ordered Hf0.5Zr0.5SiO4 (#119)
functional: GW (G0W0 from PBE)
calculated VBM–CBM gap: 6.8 eV